Simulation summary

orthorhombic (Pca2_1) Hf₀.₅Zr₀.₅O₂(001) ferroelectric capacitor with Ti-terminated TiN(111) electrodes at zero bias, 8 cation planes thick, ordered alloy, rock-salt TiN strained to fit the film, abrupt single-domain model, polarization counted from cubic fluorite, with La in place of all the outermost cations and 1/2 O removed for each outermost cation at its top interface by r²SCAN+rVV10 (remark: not checked against measurements; sensitive to spin) -> difference in average electron barrier height of the two interfaces (polarization up minus down) -0.13 eV